TlLuPo2 (R-3m), (11-20) surface plane, 13.2 Å film by HSE06 hybrid DFT → ionization energy 4.50 eV
monoclinic FeAsO4, iron-site nickel, 1 in 8 by r2SCAN meta-GGA (remark: not the ground state) → substitution energy 2.47 eV
Ni2SrF6 (P-31m), nickel-site copper, 1 in 6 by r2SCAN+rVV10 → net spin moment of the cell 11 μB, largest spin moment on one atom 1.755 μB
ordered W0.25Mo0.75 (P4/mmm), neutral antisite tungsten on the molybdenum sublattice (next to 4 Mo and 4 W), 32-atom cell, Mo-rich by DFT (PBEsol) → formation energy 0.04 eV
Si2Te (Cmcm), free-standing 2D crystal, 2 layers by r2SCAN+rVV10 → work function 4.14 eV
CuScMg2 (P4mm) by r2SCAN meta-GGA → formation energy -0.12 eV/atom
Mn2ZnO6 (P-31m), (10-11) surface, 11.9 Å film by r2SCAN meta-GGA → net magnetic moment 0.44 μB/atom
Al3Zn4 (P6_3/m), (0001) surface plane, 9.2 Å film by r2SCAN meta-GGA → density of states within about 0.2 eV of the Fermi level 0.333 states/eV per atom
ordered In0.5Ga0.5Sb (Pmn2_1), indium-site mercury (site 2 of 2), 1 in 8 by r2SCAN meta-GGA → lattice constant a 4.461 Å, lattice constant b 18.00 Å, lattice constant c 6.326 Å, mean distance from the doped site to its 4 nearest neighbours 2.790 Å, change in volume per atom -0.429 %
Ga2CuV (P4/mmm), neutral interstitial carbon, 32-atom cell, from the pure elements by DFT-LDA (remark: doubtful: it includes the strain energy of another functional's geometry) → formation energy 1.37 eV
Ba4GeBr4 (C2/m), (110) surface plane, 13.5 Å film by HSE06 hybrid DFT → surface energy 0.41 J/m2
Y2MgS3 (I4/mmm), (001) surface plane, 8.2 Å film by r2SCAN+SOC (remark: doubtful: it includes the strain energy of another functional's geometry) → surface energy 1.00 J/m2